DFT results

| Compound | Symmetry | System | Method | Remark | Result |
|---|---|---|---|---|---|
| Sc2GeC | R3m, #160 | - | LDA | - | N(E) within ~0.2 eV of EF 0.332 states/eV per atom; average vF 5.070 10⁵ m/s |
| MgAl2Se4 | I-42m, #121 | -1.5% biaxial strain in the (001) plane | PET-OMAD-S (machine-learned potential) | - | average volume per atom 24.2 Å³/atom |
| CsRbLi2S2 | P4mm, #99 | - | HSE06 | - | lowest zone-center optical phonon frequency (negative if imaginary) 63.62 cm⁻¹ |
| BaPt2As | I-42d, #122 | -3% uniaxial strain along [110], other dimensions held | HISS | doubtful | strain energy Es 6.639 meV atom⁻¹ |